First-principles data

PW91 predicts that a (10-11)-oriented surface of strontium aluminum silicide (SrAl2Si2) (P-3m1, trigonal) (9.7 Å film) has a DOS within ~0.2 eV of E_F of 0.059 states/eV per atom.